First-principles data

Task: estimate the r²SCAN+rVV10 result for KCaCl3 [Pnma].
Answer: volume 27.9 Å³/atom

Q: What does DFT (r2SCAN) give for MgRh6As4 [P-6m2, No. 187]?
A: The density is 9.38 g/cm³, the energy above competing phases is 26 meV/atom, the cohesive energy is 4.73 eV/atom and the states at Fermi level is 0.45 per eV per atom.

Task: estimate the r²SCAN+U fit to orders result for La2Co2O5 [Pnma, No. 62] (transition: Néel).
Answer: mean-field Néel temperature by the fit to orders 291 K, Curie-Weiss temperature by the fit to orders -239 K, magnon bandwidth by the fit to orders 59 meV and magnon speed by the fit to orders 10.2 km/s

Q: What does DFT (r2SCAN) give for LaAg2BS4 [I-42m, No. 121]?
A: The formation energy is -0.99 eV/atom.

Task: estimate the DFT (r2SCAN) result for Cs2CuO2 [Immm, No. 71].
Answer: density 4.58 g/cm³, energy above competing phases 44 meV/atom and cohesive energy 3.31 eV/atom

Q: What does r²SCAN+rVV10 give for Cu(OH)F [P21]?
A: The magnetic moment is 0.00 μB/atom.

Task: estimate the r²SCAN, harmonic result for Ra2SrMoO6 [I4/m].
Answer: lowest optical phonon at Γ (negative if imaginary) by r2SCAN 35 cm⁻¹, highest phonon at Γ without the LO shift by r2SCAN 783 cm⁻¹, lowest phonon among the waves that double the cell (negative if imaginary) by r2SCAN 43 cm⁻¹, most imaginary phonon (negative, or 0 if there is none) by r2SCAN 0 cm⁻¹, top of the phonon spectrum by r2SCAN 783 cm⁻¹ and mean phonon frequency by r2SCAN 268 cm⁻¹

Task: estimate the DFT-PBE result for MoNi4Pd4 [I4/mmm, No. 139].
Answer: density 10.43 g/cm³, energy above competing phases -8 meV/atom, cohesive energy 4.53 eV/atom and states at Fermi level 1.06 per eV per atom

Task: estimate the r²SCANh result for WBO4 [I41/amd, No. 141].
Answer: magnetic moment 0.00 μB/atom

Task: estimate the HSEsol result for PdPtS2 [P42/m, No. 84].
Answer: volume 16.7 Å³/atom

Task: estimate the DFT (r2SCAN) result for NaMoF4 [P21/c, No. 14].
Answer: density 3.86 g/cm³, energy above competing phases 8 meV/atom and cohesive energy 4.45 eV/atom

Task: estimate the DFT (r2SCAN) result for KGdSiS4 [P21, No. 4].
Answer: density 3.33 g/cm³, energy above competing phases -45 meV/atom and cohesive energy 4.69 eV/atom